We ran HSE on a Hf-for-Mg substitution in orthorhombic MgN2Si (site fraction 1/8) and found that its a is 5.294 Å, its lattice parameter b is 6.511 Å, its lattice parameter c is 4.990 Å, its average nearest-neighbor distance at the 4-coordinate dopant site is 2.235 Å and its atomic volume change ΔΩ/Ω0 is 1.696 %.
When a 2D sheet of AsClTe in P3m1, no. 156 (1L) is calculated with HISS, the theoretical band gap is 2.66 eV.
When a CdGa2HfO6(11-20) slab in P-3m1, no. 164 (slab thickness = 3.4 Å) is calculated with r2SCAN+D3(BJ)-ATM, the γ_surf is 0.78 J m⁻².
We ran r²SCAN on a Sn-for-As substitution (site 3 of 3) in AlAs3Ga2 in Cc, no. 9 (site fraction 1/24) and found that its theoretical largest eigenvalue gap in the neighborhood of the Fermi level is 1.033 eV and its theoretical energy separation between the highest filled and lowest empty states is 0.000 eV.
When Zn substituting for In (next to 1 P and 3 S) in In5P3S3 in Pm (1 in 15) is calculated with LDA, the total magnetization of the cell is 1 Bohr magnetons and the maximum local spin moment is 0.522 Bohr magnetons.
When ScSbSe3 in R3m is calculated with LDA, the harmonic average of the effective mass of holes over crystal directions is 0.637 m_0, the arithmetic mean of the Voigt and Reuss shear moduli is 27.25 GPa, the polycrystalline Young's modulus (Hill) is 67.63 GPa, the C11 is 98.64 GPa and the C12 is 29.49 GPa.
When a neutral vacancy on the Pt sublattice in Ba3O4Pt in I4/mmm, no. 139 (32 atoms/cell) is calculated with HSE, the theoretical largest eigenvalue gap in the neighborhood of the Fermi level is 2.179 eV, the theoretical energy separation between the highest filled and lowest empty states is 0.614 eV, the total magnetization of the cell is 2 Bohr magnetons and the maximum local spin moment is 0.534 Bohr magnetons.
When RhPd3As8 in R-3 is calculated with HSE (remark: doubtful: it includes the strain energy of another functional's geometry), the ΔEf is -0.48 eV/atom.
When O substituting for S (site 3 of 3) in Cu2SiS3 in Fdd2 (1 in 12) is calculated with r2SCAN+D3(BJ)-ATM (remark: doubtful: it includes the strain energy of another functional's geometry), the substitution energy is -1.92 eV.
When AlCuW in P3_112, no. 151 is calculated with EAM (force field) (remark: without LO-TO splitting), the maximum zone-center phonon frequency (no LO-TO splitting) is 284 cm-1.
When the (010) surface of Co4PdNi3 in C2/m (6.3 Å film) is calculated with r²SCAN, the average distance from each atom to its closest neighbor is 2.378 Å, the slab thickness between the outermost nuclei is 5.325 Å and the shortest nearest-neighbor distance is 2.323 Å.
When CaMg2NZn in P4/mmm, no. 123 is calculated with HSE12s, the density of states within about 0.4 eV of the Fermi energy is 0.386 states/eV per atom, the arithmetic mean of the Voigt and Reuss shear moduli is 41.54 GPa, the polycrystalline Young's modulus (Hill) is 102.4 GPa, the maximum zone-centre vibrational frequency of the computational cell is 425.1 cm-1, the Hill-averaged Poisson ratio is 0.233 and the polycrystalline longitudinal sound velocity is 6.221 km/s.
We ran HSE on a GaSb(1 0 0) slab in I-4m2, no. 119 (slab thickness = 13.6 Å) and found that its density of states within about 0.2 eV of the Fermi energy is 0.335 states/eV per atom.
When a neutral vacancy on the Se sublattice in a sheet of ordered InSe0.5S0.5 (vs. pure elements, 32 atoms/cell) is calculated with r²SCAN, the defect formation enthalpy ΔHf is 2.52 eV.
When Al2SSe2 in Imm2, no. 44 is calculated with HSE, the theoretical min. direct gap is 3.288 eV.
When Ba2NiP8Pd3 in P-4m2, no. 115 is calculated with OFR2 (remark: doubtful: it includes the strain energy of another functional's geometry), the energy relative to the composition-weighted average of BaPd2P4 and BaNi2P4 in their I4/mmm forms is 7.379 meV per atom.